{"formula": "Hf₂TiIrSi₄", "sg": "Pm, no. 6", "case": "Zr-on-Hf substitution (ZrHf) (site 1 of 2), dopant: Zr, 12.5%", "xc": "r²SCAN+rVV10", "electronic density of states near the Fermi level (within about 0.4 eV) [states/eV per atom]": 0.432}
{"formula": "ZrTiS₂Se₂", "sg": "P3̄m1, no. 164", "case": "neutral S vacancy (VS), 24 atoms per supercell", "xc": "PBE+D3(BJ)", "remark": "doubtful", "electronic density of states near the Fermi level (within about 0.4 eV) [states/eV per atom]": 0.464}